DFT results

SiGeO4 (P21)
functional: DFT-PBEsol
length of lattice vector a: 4.967 angstrom
lattice constant b: 8.466 angstrom
cell length c: 5.097 angstrom
D_calc: 2.922 g cm⁻³
nearest-neighbor distance averaged over all atoms: 1.651 angstrom
lattice angle β of the conventional cell: 119.1 degrees

orthorhombic chromous iodide, 2D slab, 2L
functional: PBE+U
maximum local spin moment: 3.808 μB

GeBiSbTe4, neutral tellurium vacancy (next to 3 Bi) in a sheet, calculated in a cell of 28 atoms
functional: HSE06@PBE
remark: doubtful
ionization potential: 4.88 eV

TaSiC2 (P3m1), (11-20)-oriented surface, thickness t = 4.8 Å
functional: DFT (LDA)
D(E) averaged from about 0.2 eV below to about 0.2 eV above E_F: 0.314 states/eV per atom

NaBeSb (P63/mmc), Ga substituting for Be, under -1.6% of biaxial strain in the (0001) plane, 1 in 8
functional: DFT-PBEsol
length of lattice vector a: 4.074 angstrom
cell length c: 9.360 angstrom
mean distance between the dopant and its 3 nearest neighbours: 2.512 angstrom
ΔV/V (per-atom volumes): 1.464 %

ordered TiS1.5Se0.5 (Cm), 2D slab, 1L
functional: DFT (r2SCAN)
ionization potential: 6.54 eV

HfSSe (P3m1), 2D slab, 4L
functional: DFT-PBE
remark: doubtful
ionization potential: 5.80 eV

ordered Rb0.4K0.6Cl (C2/m), (010)-oriented surface, thickness t = 5.3 Å
functional: PBE0@PBE
E_vac − E_CBM: 0.76 eV